Fe2MgO3(001) surface (space group No. 139), film thickness 19.3 Å by DFT (PBEsol) => mean distance to the closest neighbouring atom 2.082 angstrom, vertical distance between the film's topmost and bottommost nuclei 17.33 angstrom, min. internuclear distance 2.064 angstrom
TaN(10-10) surface (space group No. 189), film thickness 15.1 Å by DFT (PBE) => mean distance to the closest neighbouring atom 2.047 angstrom, vertical distance between the film's topmost and bottommost nuclei 13.56 angstrom, min. internuclear distance 1.925 angstrom
MoP2(100) surface (space group No. 12), film thickness 3.7 Å by DFT (PBEsol) => mean distance to the closest neighbouring atom 2.421 angstrom, vertical distance between the film's topmost and bottommost nuclei 1.854 angstrom, min. internuclear distance 2.420 angstrom
TaAlO4(010) surface (space group No. 60), film thickness 16.9 Å by DFT (PBEsol) => mean distance to the closest neighbouring atom 1.854 angstrom, vertical distance between the film's topmost and bottommost nuclei 15.70 angstrom, min. internuclear distance 1.770 angstrom
zincblende AlN(110) surface, film thickness 7.8 Å by DFT (PBE) => mean distance to the closest neighbouring atom 1.856 angstrom, vertical distance between the film's topmost and bottommost nuclei 6.227 angstrom, min. internuclear distance 1.800 angstrom
Sc2Pt (space group Pnma), (001) surface, 4.1 Å film by DFT (PBE) => mean distance to the closest neighbouring atom 2.550 angstrom, vertical distance between the film's topmost and bottommost nuclei 2.292 angstrom, min. internuclear distance 2.550 angstrom
NiTiSi4(101) surface (space group No. 123), film thickness 12.6 Å by DFT (r2SCAN) => mean distance to the closest neighbouring atom 2.365 angstrom, vertical distance between the film's topmost and bottommost nuclei 11.06 angstrom, min. internuclear distance 2.304 angstrom
YPt2Si2 (space group P4/nmm), (100) surface, 4.2 Å film by DFT (PBE) => mean distance to the closest neighbouring atom 2.494 angstrom, vertical distance between the film's topmost and bottommost nuclei 2.550 angstrom, min. internuclear distance 2.373 angstrom
1T-HfS2, nanosheet, 3-layer-thick film by PBE+D3(BJ) => mean distance to the closest neighbouring atom 2.543 angstrom, thickness excluding van der Waals radii 14.46 angstrom, average interlayer spacing 5.772 angstrom
Sn5SSe4 (space group R-3m), (11-20) surface, 6.3 Å film by DFT (PBEsol) => mean distance to the closest neighbouring atom 2.730 angstrom, vertical distance between the film's topmost and bottommost nuclei 4.453 angstrom, min. internuclear distance 2.629 angstrom
Sb2Se3 (space group No. 62), nanosheet, thickness 1 layer by PBE+D3(BJ) => mean distance to the closest neighbouring atom 2.715 angstrom, thickness excluding van der Waals radii 6.225 angstrom, a 3.991 angstrom, cell parameter along the b axis 9.745 angstrom
CdCl2-type NiCl2 (space group No. 166), nanosheet, 2-layer-thick film by rev-vdW-DF2 => mean distance to the closest neighbouring atom 2.384 angstrom, thickness excluding van der Waals radii 8.343 angstrom, average interlayer spacing 5.712 angstrom